DFT results

Calculations on monoclinic Sr9In2As6Te3 (C2/m) with HSE yield a calculated band gap of 1.54 eV.
With r²SCAN, we obtain for Sc2Ti3Si4 (P41212) a shear elastic modulus of 91 GPa and an elastic modulus of 222 GPa.
Calculations on rhombohedral Zr6C5As2 (R-3m) with r²SCAN yield a volumetric mass density of 6.65 g cm⁻³, a cohesive energy of the solid of 6.89 eV atom⁻¹ and an electronic DOS g(EF) of 0.185 per eV per atom.
With r²SCAN, we obtain for orthorhombic Mn8Ge2B3 (Pmmn) a V/N of 11.5 Å³ per atom.
With r²SCAN, we obtain for Sc3CO2 (Fddd) a net magnetization of 0.00 μB per atom.
Calculations on monoclinic PaO(CO3)(OH) (P2_1) with r2SCAN+rVV10 yield a V/N of 10.2 Å³ per atom.
Calculations on the (331) surface of Y2AuAl (Fm-3m) with r²SCAN yield a work function of 3.42 eV.
With r²SCAN, we obtain for Ti9C4O2 (P-3c1) a formation energy from the elements of -1.30 eV atom⁻¹.
Calculations on tetragonal Mn9Ge (P4/m) with r²SCAN (remark: the magnetic order is undecided) yield a maximum on-site magnetic moment of 3.68 μB, a volume magnetization μ0M of 0.29 T and an absolute DOS spin polarization at EF of 1 %.
With r²SCAN, we obtain for tetragonal TlSn2Sb (I-42d) a shear elastic modulus of 16 GPa and an elastic modulus of 42 GPa.
With r2SCAN+U, we obtain for cubic Li3CuF6 (Ia-3) a maximum on-site magnetic moment of 1.23 μB, a volume magnetization μ0M of 0.00 T and an E(lowest non-FM order) − E(FM) of -3 meV per magnetic atom.
Calculations on the (110) surface of cubic Rh4AuSb12 (Im-3) with r²SCAN yield an E_surf of 0.80 J m⁻².